According to PBEsol, WRhPt (No. 44) has an electron-phonon resistivity at 300 K of 11.4 uOhm cm.
At the LDA level, Mg4SnSe2Te3 (R3m) (remark: doubtful: it includes the strain energy of another functional's geometry) shows a formation energy of -0.85 eV/atom.
At the r2SCAN level, K2WOCl5 (I4mm) (on the lattice of Rb2WOCl5) shows an average nearest-neighbor distance of 2.501 Å and a K-site bond length averaged over the 12 nearest neighbours of 3.515 Å.
At the PBEsol level, GaGeP (No. 156) shows an average electron effective mass of 0.16 mₑ.
At the PET-OMAD-S (machine-learned potential) level, Nb$_{8}$Cu$_{3}$Ag (No. 107) shows a volume per atom of 16.1 A^3/atom.
At the vdW-DF level, SnGe4SiN8 (R3m) shows a calculated E$_{gap}$ of 1.71 eV.
At the DD-RSH-CAM+SOC level, ordered Mo$_{0.5}$W$_{0.5}$Se$_{1.75}$S$_{0.25}$ (No. 8) (-1.5% uniaxial deformation along [001], cell otherwise fixed) shows a calculated minimum direct band gap of 1.217 eV.
At the r2SCAN level, SnGe$_{4}$O$_{9}$ (No. 5) shows an average electron effective mass of 1.22 mₑ.
In experiments on unstrained CaO (NaCl structure, Fm-3m), the smallest direct gap is 6.88 eV (2 K, at X). At the DD-RSH-CAM level, rock-salt CaO (Fm-3m) (-1.5% uniaxial strain along [110]) shows a calculated minimum direct band gap of 7.374 eV.
According to MACE-MPA-0 (machine-learned potential), Sc$_{3}$C (No. 166) (remark: without LO-TO splitting) has a highest-frequency Γ mode without LO–TO splitting of 409 1/cm.
According to optB88-vdW, TiSnS$_{2}$Se$_{2}$ (No. 1) has a density of states N(E) averaged over approximately E$_{F}$ ± 0.4 eV of 0.287 states/eV per atom.
According to PET-OMat-S (machine-learned potential), Ba$_{2}$Sr$_{2}$Zn (No. 123) has an elastic constant C$_{44}$ of 5.96 GPa, a ν$_{VRH}$ of 0.293, a polycrystalline longitudinal sound velocity of 2.546 km s⁻¹, an aggregate shear-wave velocity V$_{S}$ of 1.377 km s⁻¹ and a θ$_{D}$^el of 121.9 K.
According to MS-PBEl, Ti$_{2}$NbIr (No. 131) has a density of states N(E) averaged over approximately E$_{F}$ ± 0.2 eV of 1.063 states/eV per atom.
At the MS-B86bl level, NbAu (No. 51) (cell parameters taken from NbPt) (remark: doubtful) shows an average Fermi velocity of 4.440 10⁵ m/s.
At the r2SCAN level, AuIn$_{3}$As$_{2}$Te$_{2}$ (No. 115) (8 GPa) shows a lattice constant a of 4.254 Å, a unit cell dimension c of 12.19 Å, a density of 7.128 g/cm^3, an average nearest-neighbor distance of 2.585 Å, a minimum first-shell coordination distance d$_{min}$ of In of 2.559 Å and a longest center-to-vertex distance in the In coordination polyhedron of 2.720 Å.
At the PBEsol level, ZrAuZn$_{4}$ (No. 191) shows a density of states N(E) averaged over approximately E$_{F}$ ± 0.2 eV of 0.398 states/eV per atom, a G$_{Hill}$ of 51.61 GPa, an E$_{VRH}$ of 135.8 GPa, an elastic constant C$_{11}$ of 216.6 GPa, an elastic constant C$_{12}$ of 82.06 GPa and an elastic constant C$_{13}$ of 77.49 GPa.